Computed values

At the r2SCAN+rVV10 level, the (001) Cl2DyLaO2 surface in P4mm shows a surface energy of 0.4 J/m^2.
According to r2SCAN+rVV10, the (001) surface of CsCuSc2Se4 in Cmcm has a surface energy of 0.5 J/m^2.
According to DFT (r2SCAN), the (100) surface of CuV2O6 in C2/c has a surface energy of 0.6 J/m^2.
According to DFT (r2SCAN), the (10-14) Hf7N18Ta5 surface in P3 has a surface energy of 1.7 J/m^2.
At the DFT (r2SCAN) level, the (110) Be12Cu8Sc4Zn3Zr2 surface in I4/mmm shows a surface energy of 2.0 J/m^2.
According to r2SCAN+rVV10, the (11-20) RuSc6Te2 surface in P-62m has a surface energy of 1.1 J/m^2.
According to DFT (r2SCAN), the (010) Cd7Mg16Sb2Te23 surface in P1 has a surface energy of 0.3 J/m^2.
At the DFT (r2SCAN) level, the (11-1) monoclinic HfO2 surface in P2_1/c shows a surface energy of 1.3 J/m^2.
At the DFT (r2SCAN) level, the (011) Se4SiY5 surface in Immm shows a surface energy of 0.8 J/m^2.
At the DFT (r2SCAN) level, the (0001) Mg7Y2 surface in R3m shows a surface energy of 0.8 J/m^2.
At the DFT (r2SCAN) level, the (001) Ag5In2Mn surface in Pmm2 shows a surface energy of 0.8 J/m^2.
At the DFT (r2SCAN) level, the (101) Mn2TiV2 surface in I4/mmm shows a surface energy of 2.2 J/m^2.
According to DFT (r2SCAN), the (010) surface of Cd11Zn4AlPTe15 in Cm has a surface energy of 0.5 J/m^2.
At the DFT (r2SCAN) level, the (11-22) Hf2N9ScTi6 surface in P-31m shows a surface energy of 1.5 J/m^2.
At the DFT (r2SCAN) level, the (101) HMo5TaTe8 surface in P-1 shows a surface energy of 0.4 J/m^2.
At the DFT (r2SCAN) level, the (310) zircon-type O4VY surface shows a surface energy of 0.8 J/m^2.
According to DFT-PBEsol, the (100) surface of MgSiO3 in C2/m has a surface energy of 0.2 J/m^2.
At the DFT (r2SCAN) level, the (21-1) surface of Co2Ir3 in C2/m shows a surface energy of 2.2 J/m^2.
According to r2SCAN+rVV10, the (001) F8S surface in P-1 has a surface energy of 0.1 J/m^2.
According to DFT-PBEsol, the (211) NNi3Pt surface in Pm-3m (without spin polarization) has a surface energy of 2.1 J/m^2.
According to DFT (r2SCAN), the (101) surface of LiTa3Os4 in P4/mmm has a surface energy of 3.4 J/m^2.
At the DFT (r2SCAN) level, the (001) surface of Cu6Al19Se32 in P-4 shows a surface energy of 0.5 J/m^2.
According to DFT (r2SCAN), the (001) Ca2HfO4 surface in P4_122 has a surface energy of 1.1 J/m^2.
According to DFT (r2SCAN), the (211) surface of HfZrRu2 in Fm-3m has a surface energy of 2.6 J/m^2.
According to DFT (r2SCAN), the (001) Pt2Ta5 surface in I4/mmm has a surface energy of 2.0 J/m^2.
According to DFT (r2SCAN), the (114) surface of FeCoAl2 in I4/mmm has a surface energy of 2.4 J/m^2.
According to DFT (r2SCAN), the (110) BeCo2W surface in Fm-3m has a surface energy of 3.0 J/m^2.
At the DFT-PBEsol level, the (10-12) BIn2Pd6 surface in P6_3mc shows a surface energy of 1.6 J/m^2.
At the DFT (r2SCAN) level, the (100) CuO6RuTi surface in P4_2nm shows a surface energy of 0.9 J/m^2.
According to DFT (r2SCAN), the (102) surface of Li6SrCa3P2N8 in P21/c has a surface energy of 0.9 J/m^2.
According to DFT (r2SCAN), the (100) Be2SiTa3 surface in Fddd has a surface energy of 3.0 J/m^2.
At the DFT (r2SCAN) level, the (10-11) surface of Ni2Si in P-3m1 (no spin) (remark: perhaps lowered by a distortion) shows a surface energy of 1.8 J/m^2.